[rev-vdW-DF2] surface step H2* + O* → OH* + H* on an Mo(110) slab carrying 8.0 preadsorbed O atoms per nm², simulation cell of 1.12 nm² in the surface plane (remark: this method missed its lab check on clean surfaces' barriers; the layer rearranges into a higher form than its reference, and a lower one may exist): activation energy relative to the separately adsorbed reactants = 0.84 eV, reverse barrier referenced to the products adsorbed separately = 1.05 eV